CoPt3Cu8Al2 (#6); PBEsol; atomic volume 12.7 Å³ per atom
ZrTiTa2Si8 (Amm2), neutral Si vacancy (next to 4 Si, 2 Ta and 2 Ti), 36-atom cell; PBEsol (remark: doubtful: it relaxed to a cell whose proportions differ from the given one's by over 8%); DOS within ~0.4 eV of E_F 0.348 states/eV per atom
Sn2Si4C5Ge (#3), neutral interstitial silicon (Si_{i}), pure-element reservoirs, 24-atom supercell; MACE-MPA-0 (machine-learned potential); defect formation energy 2.86 eV
CrS2 (chromium disulfide) (#160); PBEsol+DMFT; theoretical VBM–CBM gap 0.40 eV